{"compound": "orthorhombic Cu1 In1 O1", "space_group": "Cmme", "method": "PBEsol+D3", "density of states within about 0.2 eV of the Fermi level [states/eV per atom]": 0.110}
{"compound": "MgCd2Hg2Te5", "space_group": "C2/m", "system": "at 8 GPa", "method": "DFT (r2SCAN)", "density of states within about 0.2 eV of the Fermi level [states/eV per atom]": 0.371}
{"compound": "YNb2Al4", "space_group": "I4/mmm", "method": "PBEsol+SOC", "density of states within about 0.2 eV of the Fermi level [states/eV per atom]": 0.559}
{"compound": "cubic Fe1 Ga4 Ir3", "space_group": "Im-3m", "method": "DFT-PBEsol", "density of states within about 0.2 eV of the Fermi level [states/eV per atom]": 0.228}
{"compound": "orthorhombic Ag1 Ca4 N2 Sn1", "space_group": "Amm2", "method": "DFT-PBEsol", "density of states within about 0.2 eV of the Fermi level [states/eV per atom]": 0.295}
{"compound": "HgSiSe", "space_group": "P3m1", "method": "DFT (LDA)", "density of states within about 0.2 eV of the Fermi level [states/eV per atom]": 0.289, "mean Fermi velocity [10⁵ m/s]": 8.337}
{"compound": "tetragonal As1 Cu1 Ni1 O1", "space_group": "P4/nmm", "method": "DFT (LDA)", "remark": "doubtful", "density of states within about 0.2 eV of the Fermi level [states/eV per atom]": 0.623}
{"compound": "Pb3CdBi", "space_group": "P21/m", "system": "on the lattice of In3CdBi", "method": "AM05", "density of states within about 0.2 eV of the Fermi level [states/eV per atom]": 0.486}
{"compound": "monoclinic Al1 Mg2", "space_group": "P21/m", "method": "DFT-PBEsol", "density of states within about 0.2 eV of the Fermi level [states/eV per atom]": 0.435, "energy relative to the C2/c structure [meV/atom]": 8.33}
{"compound": "SrCo3B", "space_group": "Imma", "method": "GAM", "density of states within about 0.2 eV of the Fermi level [states/eV per atom]": 0.891, "spin polarisation near the Fermi level [%]": -73.49, "largest spin moment on one atom [μB]": 1.582}
{"compound": "tetragonal Ag1 Fe1 Zn2", "space_group": "P4/mmm", "method": "DFT-PBEsol", "density of states within about 0.2 eV of the Fermi level [states/eV per atom]": 0.453, "mean Fermi velocity [10⁵ m/s]": 5.155, "spin polarisation near the Fermi level [%]": -43.91, "largest spin moment on one atom [μB]": 2.108, "magnetocrystalline anisotropy (positive for an easy axis) [meV/atom]": 0.112, "magnetocrystalline anisotropy per volume (positive for an easy axis) [MJ/m³]": 1.325}
{"compound": "trigonal Pt1 S4 W1", "space_group": "P-3m1", "method": "r2SCAN+rVV10", "density of states within about 0.2 eV of the Fermi level [states/eV per atom]": 0.184}
{"compound": "HfTiRh6", "space_group": "P4/mmm", "system": "-2.4% biaxial strain in the (001) plane", "method": "r2SCAN+SOC", "density of states within about 0.2 eV of the Fermi level [states/eV per atom]": 0.866}
{"compound": "rhombohedral Ga2 N3 Ti5", "space_group": "R-3m", "method": "DFT-PBEsol", "density of states within about 0.2 eV of the Fermi level [states/eV per atom]": 0.512}
{"compound": "NaAc2FeSe6", "space_group": "Fm-3m", "method": "BEEF-vdW", "density of states within about 0.2 eV of the Fermi level [states/eV per atom]": 0.816, "largest spin moment on one atom [μB]": 2.045}
{"compound": "hexagonal Hf3 Pt1 Sb2 Zr3", "space_group": "P-62m", "system": "+1% biaxial strain in the (0001) plane", "method": "MS-B86bl", "density of states within about 0.2 eV of the Fermi level [states/eV per atom]": 0.552, "energy relative to the unstrained cell [meV/atom]": 3.022, "mean in-plane stress, positive in tension [GPa]": 2.310}